{"compound": "gaseous Pt(PF3)4", "system": "name: tetrakis(trifluorophosphine)platinum", "method": "binary-encounter-Bethe (BEB) theory on Hartree-Fock orbitals with an ωB97M-V threshold", "remark": "not checked against measurements; Hartree-Fock's electronic state may differ from DFT's", "total ionization cross section at an incident electron energy of 10 eV [Å²]": 0.0847, "total ionization cross section at an incident electron energy of 12 eV [Å²]": 0.769, "total ionization cross section at an incident electron energy of 15 eV [Å²]": 1.79, "total ionization cross section at an incident electron energy of 20 eV [Å²]": 3.91, "total ionization cross section at an incident electron energy of 30 eV [Å²]": 10.9, "total ionization cross section at an incident electron energy of 50 eV [Å²]": 19.1}
{"compound": "the gas-phase ion-pair formation e⁻ + LiF → Li⁺ + F⁻ + e⁻", "method": "B2GP-PLYP-D3(BJ)//ωB97X-D3(BJ)", "remark": "not checked against measurements", "0 K thermochemical threshold energy [eV]": 7.93}
{"compound": "appearance of F⁺ from gaseous WF3Cl3 under electron impact (co-products: WF2Cl3 + 2 e⁻)", "method": "CCSD(T)//ωB97X-D3(BJ)", "remark": "not checked against measurements; some of this molecule's thresholds have a large triples correction", "0 K thermochemical threshold energy [eV]": 21.38}
{"compound": "amorphous Si3N4 with F and NH surface densities of 4.3 and 4.3 nm⁻², respectively", "system": "etch step (*N)SiF3 + HF(g) → *NH + SiF4(g) (HF breaking the last Si-N back bond; once the site has reacted with 2 HF), Si site, reactant r(Si-F) = 1.57, 1.58, 1.58 Å and r(Si-N) = 1.67 Å, rupture of the 1.67 Å bond, A_cell = 1.16 nm²", "method": "RPBE//r2SCAN+rVV10", "remark": "not checked against measurements; one patch of a glass that a learned potential made; one site of one small amorphous model; the surface is metastable, as it has a lower form", "reactant adsorption energy (negative if bound) [eV]": -0.09}
{"compound": "the first transition state in the aqueous cleavage of the Si-H bond of Si(OSiH3)(SiH3)(OH)-H (a cluster model of silicon with oxygen) by water", "system": "3 further explicit waters, in pure water, associative path; at this point: Si-O forms and 2 H transfers", "method": "B3LYP-D4/C-PCM", "Si(central)–H(leaving) bond length [Å]": 1.487, "magnitude of the imaginary vibrational frequency [1/cm]": 476, "incipient Si–O bond length [Å]": 1.838, "angle between the incoming and leaving groups at the reaction center [°]": 85}
{"compound": "one Li atom on free-standing monolayer 1H-WSe2 with a vacancy of one W and three of its Se neighbours (cut from the upper face)", "system": "at the transition state for passing through", "method": "r2SCAN+rVV10", "h above the central plane of the sheet [Å]": -0.79, "net atomic charge of Li from Bader analysis [e]": 0.86, "local magnetic moment on the Li atom from Hirshfeld partitioning [μ_B]": 0.02, "net spin magnetization [μ_B]": 1, "minimum Li–Se separation [Å]": 2.39, "minimum Li–W separation [Å]": 3.01}
{"compound": "ordered Ga0.125Al0.875N", "space_group": "Cm, no. 8", "system": "substitutional Si on the Al site, ordered alloy, Wyckoff position 4b, coordinated by 4 N at an average distance of 1.89 Å", "method": "DD-RSH-CAM", "dNN(Si–N) at q = +1 [Å]": 1.77, "Δr(Si) from the lattice site, q = +1 [Å]": 0.01}
{"compound": "amorphous HfO2 with 6.7 OH per nm²", "system": "reaction [CH3S]* + Hf(NMe2)4 → NMe2* + [CH3S]Hf(NMe2)3 (Hf(NMe2)4 = tetrakis(dimethylamido)hafnium) at a full inhibitor layer of methanethiol (bound by MeSH + OH* → CH3S* + H2O; 3.3 per nm²), 1.19 nm² cell, gas at 10 Pa", "method": "transition-state theory on HSE06-D3(BJ)//r2SCAN+rVV10", "remark": "not checked against measurements; from a constrained structure, not a true saddle; one patch of a glass that a learned potential made; the products lie above the transition state; with estimated vibrations", "log10 of the first-order rate constant for reaction of the adsorbed species, in s⁻¹, at 250 °C": 5.4}
{"compound": "Sb-doped 4H-SiC (P6₃mc, 1.56% of C sites substituted, 7.6×10²⁰ cm⁻³)", "system": "r2SCAN cell dimensions of the dopant-free crystal, periodic neutral dopants, h site 4-fold coordinated by Si, local point group 3m, spin-orbit effects excluded", "method": "LAK on r2SCAN geometries", "remark": "not checked against measurements; another form is close in energy, and other methods may prefer it", "rigid-band EF − E_CBM of the pure host at equal electron concentration [eV]": 0.284, "rigid-band density of states at the Fermi level of the undoped host at the same electron concentration [per eV per cm³]": 5.8e+21}
{"compound": "Rh2 Si1", "space_group": "Pnma, no. 62", "system": "(011) facet, outer planes as cut: Si2/Rh2/Rh2/Rh2 at depths of 0.0/0.1/1.1/1.4 Å, axes: 5.5 × 3.9 × 7.4 Å", "method": "RPBE//rev-vdW-DF2", "remark": "not checked against measurements", "work function [eV]": 4.5}
{"compound": "coincidence interface of W(001) with TiN(001)", "system": "8:9 heterointerface supercell, azimuthal angle 45°, misfit strain of -0.2% and -0.2% accommodated in TiN", "method": "r2SCAN+rVV10", "remark": "the same calculation in r2SCAN missed its lab check; an idealized interface; a lower structure may exist", "work of adhesion [J m-2]": 3.07, "work of separation with each face keeping its interfacial atoms [J m-2]": 3.15}
{"compound": "F-covered monoclinic HfO2(-111), 18.3 F atoms/nm²", "system": "top Hf atom (originally bonded to already come out onto the surface, 6.3 Å from its site, and has 6 F) carrying 2 C2H5 (the surface has 2 F fewer), rebuilt surface structure, A_cell = 1.31 nm²", "method": "r2SCAN+rVV10", "remark": "the surface has many rebuilt forms, and lower ones may exist; the surface is metastable, as it has a lower form", "Bader charge on Hf [e]": 2.57, "combined Bader charge of the ligands [e]": -1.03, "outward displacement of the Hf atom [Å]": 0.07, "shortest bond distance from the Hf atom to the surface [Å]": 2.19, "number of remaining Hf–surface bonds": 3}
{"compound": "MoO2Cl2 on clean hexagonal La2O3(0001)", "system": "molecularly adsorbed at 0.83 per nm²", "method": "HSE06-D3//r2SCAN+rVV10", "remark": "not checked against measurements", "adsorbate binding energy Eb (more negative = stronger binding) [eV]": -2.84}
{"compound": "gas-phase reaction Ba(OMe)2 → Ba(OMe) + OMe", "method": "a collision-limit estimate on ωB97M(2)//PBE0-D3(BJ)", "remark": "not checked against measurements", "log₁₀ of the upper-bound high-pressure-limit rate coefficient in s⁻¹ at 200 °C": -25.5, "log₁₀ of the upper-bound high-pressure-limit rate coefficient in s⁻¹ at 300 °C": -18.2, "log₁₀ of the upper-bound high-pressure-limit rate coefficient in s⁻¹ at 400 °C": -13.1}
{"compound": "hydrogen-passivated silicon (111) surface", "system": "reaction GaCl3(g) + H* → GaCl2* + HCl(g) (exchange with a surface group; the two bonds swap partners) at a surface Si atom, cell cross-section 1.15 nm² parallel to the surface", "method": "r2SCAN+rVV10", "difference in zero-point energy between the transition state and the adsorbed state [eV]": -0.09, "ΔZPE of the transition state relative to the separated reactants [eV]": -0.09, "ZPE shift of the initial-state adsorption energy (before reaction) [eV]": 0.00, "zero-point vibrational energy (ZPVE) correction to the reaction energy between separated reactants and separated products [eV]": -0.04}
{"compound": "bare Ru(0001)", "system": "C atom (bonded to H and 2 C; one of 2 alike) of intact adsorbed MgCp2, coverage 0.99 per nm²", "method": "PBEsol ΔSCF on r2SCAN+rVV10 geometries", "remark": "its lab check passed, but had no case like this; partly dissociated, with a bond stretched by over 18%", "C 1s BE (vs. EF, one-point calibration to experiment) [eV]": 284.38}